Calculated properties

Within r2SCAN meta-GGA, tetragonal Ca$_4$PBiO (space group I4mm) is found to have a bulk modulus of 53 GPa.

tetragonal Sr$_2$ZnN$_2$ (space group I4/mmm) (ε$_{biax}$ = -2% in the (100) plane) was studied in DFT (PBEsol), where its energy relative to the unstrained cell equals 8.334 meV/atom and its mean in-plane stress, positive in tension equals -3.586 GPa.